Within PBEsol, a (112̄0)-oriented B₃AlN₄ surface in P3m1, no. 156 (film thickness 5.4 Å) is found to have an ionization potential of 5.5 eV.